Calculated properties

Q: What does HSE06 give for the point defect Cr_Zr in HfZrO4 (HZO) (space group P-1, #2) (an ordered alloy)?
A: The minimum Cr–O interatomic distance in charge state -1 is 1.92 angstrom, the off-center displacement of Cr (charge state -1) is 0.26 angstrom, the minimum Cr–O interatomic distance in charge state -2 is 1.97 angstrom and the off-center displacement of Cr (charge state -2) is 0.50 angstrom.

Q: What does LC-ωPBE-D3(BJ)/SMD//B3LYP-D4 give for the aqueous cleavage of the In-N bond of [In(OH)3-NH2]⁻ (a cluster model of InN in an alkali) by water (3 further explicit waters, in pure water, hydrolysis) (remark: this method missed its lab check; the change with temperature is unreliable; the metal has fewer neighbors than in many solids, so may react far more easily than its film; the metal may hold too few waters; ωB97M-V's barriers on metals are below measured ones)?
A: The log10 of the per-bond transition state theory rate in s⁻¹ at 80 °C in pure H2O is 8.7 and the log10 of the per-bond transition state theory rate in s⁻¹ at 160 °C in pure H2O is 9.6.

Q: What does r²SCAN molecular dynamics give for one impact of a neutral 5 eV F atom on bare Ru(0001) slab (incident along the normal, aimed at a point 0.1 Å from the highest Ru atom, on a line that passes 0.10 Å from Ru at the top and 1.48 Å from Ru 2.0 Å below the top, slab at 0 K, depths below the host's highest atom, negative above it) (remark: the total energy wasn't well conserved; one trajectory, not a mean)?
A: The ΔPE at 82.4 fs is 2.32 eV.

Q: What does PBEsol ΔSCF on r²SCAN+rVV10 geometries give for a C atom (in a molecule with no bond to the surface; bonded to 3 H and N; one of 8 alike) of intact adsorbed Mo(NMe2)4 on SiO2 (amorphous, 4.1 surface OH per nm²) (coverage 0.69 per nm²) (remark: its lab check passed, but had no case like this; one small patch, and a learned potential made the glass; the surface is metastable, as it has a lower form; at best metastable, as a reacted form is lower)?
A: The C 1s XPS binding energy referred to the vacuum level of the surface before adsorption and calibrated to a single measured peak is 290.78 eV.

Task: estimate the rev-vdW-DF2//r²SCAN+rVV10 result for the reaction HF(g) → HF(surface, split or whole) on (111)-oriented bixbyite-phase Y2O3 with HF adsorbed on its previously bare surface at an areal density of 0.5 nm⁻² (1.94 nm² cell) (remark: not checked against measurements).
Answer: mean ΔE_rxn from zero up to this coverage -2.82 eV

Q: What does HSE06 on r²SCAN geometries give for an O atom (bonded to 4 In; 2.82 Å from the defect) at interstitial H (charge +1; as a hydroxyl; nearest metals Ga at 2.4 Å, In at 2.6 Å, In at 2.6 Å, Zn at 2.7 Å and In at 2.8 Å) in amorphous 3:1:2 indium-gallium-zinc oxide (remark: such values missed their lab check; a learned potential made the glass)?
A: The ¹⁷O C_Q is 2.89 MHz.

Task: estimate the ωB97M-V/SMD//B3LYP-D4 result for Si–O bond cleavage in Si(OH)3-OSiF3 (a cluster model of SiO2) by HF together with H3O⁺ in aqueous solution (3 further explicit waters, etchant at 1 mol/L, its parts already together, associative path) (remark: this method missed its lab check).
Answer: gas-phase electronic term ΔE‡_gas of the Gibbs energy of activation at 25 °C -0.3 kJ/mol, continuum solvation term of the activation Gibbs energy ΔG‡ at 25 °C -26.9 kJ/mol, contribution of the zero-point energy change to the free energy of activation at 25 °C 15.8 kJ/mol, thermal enthalpy term ΔH‡_therm of the Gibbs energy of activation at 25 °C -2.3 kJ/mol and ΔG‡ − ΔH‡ at 25 °C (entropic term, −TΔS‡) 60.5 kJ/mol

Q: What does HSE06 give for a vacancy of Se beside a vacancy of Se in free-standing monolayer PdSe2 (pentagonal) (remark: such values missed their lab check)?
A: The (1+/0) defect level above the top of the valence band is 0.48 eV, the (1+/0) defect level below the bottom of the conduction band is 1.73 eV, the (+1/0) transition level referenced to vacuum is -5.49 eV, the (0/1−) defect level above the top of the valence band is 1.69 eV, the (0/1−) defect level below the bottom of the conduction band is 0.52 eV and the (0/-1) transition level referenced to vacuum is -4.29 eV.

Q: What does ωB97M-V//ωB97X-D3(BJ) give for the gas-phase ion-pair formation e⁻ + MgCp2 → MgCp⁺ + Cp⁻ + e⁻ (remark: not checked against measurements)?
A: The thermodynamic threshold (T = 0 K) is 8.18 eV.

Q: What does r²SCAN ΔSCF give for an In atom (neighbours O at 2.19, 2.21, 2.23, 2.28 and 2.30 Å; H at 1.87 Å; nearest metal Ga at 3.14 Å; 1.87 Å from the defect) at interstitial H (charge -1; as H on metal; nearest metals In at 1.9 Å, In at 1.9 Å, Ga at 2.7 Å, Ga at 2.8 Å and Ga at 3.3 Å) in amorphous indium-gallium oxide (1:2 In:Ga) (remark: not checked against measurements; a learned potential made the glass; usually not the lowest form at this charge; without the cell's charged background, about 0.2 eV higher per unit of positive charge)?
A: The In 3d XPS binding energy shift vs. the mean over In atoms in the defect-free film is 0.29 eV.

Task: estimate the r2SCAN result for manganese at the Σ7 (321)[-111] symmetric tilt grain boundary in fcc copper (one solute atom per 0.96 nm²) (remark: only its sign was checked against measurements).
Answer: Rice-Wang ΔW_sep per solute, no solute migration to a better surface site after cleavage (< 0 embrittling) 0.21 eV and Δ(2γ_int), solute left at its as-cleaved site 0.04 J/m^2

Q: What does PBEsol give for polar orthorhombic (Pca21) ZrO2 with Ce on 6.25% of the cation sites ((111) film at +3% biaxial strain, one quasi-random Zr30Ce2O64 cell, uniform polarization reversal with oxygen crossing the cation planes, through Pbcm) (remark: not checked against measurements)?
A: The ferroelectric switching energy barrier is 159.8 meV per formula unit, the total energy change on polarization reversal with the dopant configuration frozen is -8.7 meV per formula unit and the half the switched polarization along c is 77.2 μC/cm².